Calculated properties

1. clean (110) surface of InP, etch step *InBr + Br2(g) → *InBr-Br + Br (on 1 P), where Br is shared with In (Br2 splitting its Br-Br bond; once the site has reacted with 1 Br2), A = 1.47 nm² per surface cell: r2SCAN+rVV10 (remark: the saddle covers only a later part of the step) Bader charge of the reacting In atom at the transition state 1.19 e, Bader charge of the reacting P atom at the transition state -0.81 e
2. hydroxylated rutile-SnO₂(110) carrying 4.7 terminal OH nm⁻² and 4.7 bridging OH nm⁻², reaction O-InCl2* + H2O → O-InCl(OH)* + HCl (co-reactant's ligand exchange; following O-H* + InCl3 → O-InCl2* + HCl; the grafted In is bonded to one O and one OH of the surface), lateral cell area of 1.29 nm²: r2SCAN+rVV10 (remark: sensitive to the slab's thickness) Bader charge of the reacting In atom at the transition state 1.87 e, Bader charge of the reacting Cl atom at the transition state -0.57 e, Bader charge of the reacting O atom at the transition state -1.26 e, Bader charge of the reacting H atom at the transition state 0.50 e
3. (101)-oriented alpha-cristobalite SiO₂ with a silanol number of 4.9 OH/nm2 (all single silanols), reaction Al-O-H* + InMe3 → Al-O-InMe2* + CH4 (next cycle's ligand exchange; following O-H* + AlMe3 → O-AlMe2* + CH4 and then O-AlMe2* + H2O → O-AlMe(OH)* + CH4 and then O-AlMe(OH)* + H2O → O-Al(OH)2* + CH4; the grafted Al is bonded to one O and one OH of the surface), lateral cell size 1.63 nm²: r2SCAN+rVV10 (remark: the reference surface relaxed to a lower form; the starting fragment isn't quite the equation's; charges from the smooth valence density) Bader charge on the reacting In atom in the transition state 1.33 e, Bader charge on the reacting C atom in the transition state -0.42 e